Relaxed structures from a DFT study of gaseous Cr(CO)4(PF3); name: tetracarbonyl(trifluorophosphine)chromium

They can include metastable forms and fragments. An ion may have rearranged or come apart. Learned potentials proposed many of the starting structures.

The neutral form of Cr(CO)4(PF3) (4 C, 1 Cr, 3 F, 4 O and 1 P atoms, singlet), relaxed in ωB97X-D3(BJ):
13
pbc="F F F"
Cr 0.335 -0.469 0.257
C 0.043 -0.028 -1.507
O -0.134 0.237 -2.612
C -1.218 -1.58 0.267
O -2.157 -2.228 0.228
C 1.878 0.656 0.316
O 2.79 1.343 0.303
C 1.413 -1.943 -0.313
O 2.043 -2.801 -0.724
F -0.471 2.679 0.37
P -0.915 1.247 0.816
F -1.223 1.575 2.32
F -2.384 1.311 0.279

The cation of Cr(CO)4(PF3) (4 C, 1 Cr, 3 F, 4 O and 1 P atoms, charge +1, doublet), relaxed in ωB97X-D3(BJ):
13
pbc="F F F"
Cr 0.4 -0.416 0.171
C -0.278 -0.117 -1.652
O -0.668 0.048 -2.697
C -1.037 -1.732 0.535
O -1.859 -2.483 0.712
C 1.861 0.896 -0.087
O 2.674 1.659 -0.254
C 1.489 -1.983 -0.425
O 2.083 -2.869 -0.786
F -0.349 2.797 0.744
P -0.865 1.357 0.944
F -1.171 1.36 2.456
F -2.28 1.483 0.341

The anion of Cr(CO)4(PF3) (4 C, 1 Cr, 3 F, 4 O and 1 P atoms, charge -1, doublet), relaxed in ωB97X-D3(BJ):
13
pbc="F F F"
Cr 0.33 -0.448 -0.424
C -0.25 0.387 -1.996
O -0.621 0.926 -2.953
C -1.096 -1.659 -0.552
O -1.993 -2.39 -0.609
C 1.927 0.53 -0.507
O 2.903 1.154 -0.534
C 1.09 -1.523 0.916
O 1.545 -2.165 1.765
F -0.338 2.451 0.829
P -0.652 0.881 0.839
F -0.605 0.769 2.436
F -2.239 1.086 0.79

The neutral form of Cr(CO)3(PF3) (3 C, 1 Cr, 3 F, 3 O and 1 P atoms, singlet), relaxed in ωB97X-D3(BJ):
11
pbc="F F F"
Cr 0.778 0.231 0.431
C 2.513 0.198 -0.366
O 3.485 0.135 -0.956
C 0.164 1.047 -1.086
O -0.212 1.542 -2.051
C 0.474 -1.415 -0.306
O 0.293 -2.44 -0.789
F -1.768 -0.733 2.313
P -1.313 0.195 1.13
F -2.04 1.507 1.599
F -2.375 -0.268 0.082

The cation of Cr(CO)3(PF3) (3 C, 1 Cr, 3 F, 3 O and 1 P atoms, charge +1, sextet), relaxed in ωB97X-D3(BJ):
11
pbc="F F F"
Cr 0.59 -0.229 -0.073
C 1.903 1.367 -0.744
O 2.574 2.194 -1.088
C 0.501 -1.824 -1.545
O 0.438 -2.643 -2.305
C 1.248 -0.987 1.855
O 1.579 -1.372 2.852
F -2.35 0.576 1.61
P -1.722 0.685 0.203
F -1.931 2.185 -0.099
F -2.83 0.05 -0.667

The anion of Cr(CO)3(PF3) (3 C, 1 Cr, 3 F, 3 O and 1 P atoms, charge -1, doublet), relaxed in ωB97X-D3(BJ):
11
pbc="F F F"
Cr 0.831 -0.586 -0.015
C 2.025 0.739 0.564
O 2.685 1.637 0.881
C 0.44 0.415 -1.463
O 0.203 1.054 -2.407
C 0.022 -2.066 -0.834
O -0.558 -2.905 -1.384
F -1.363 -0.219 2.38
P -0.876 0.181 0.891
F -1.076 1.752 1.135
F -2.333 -0.004 0.251
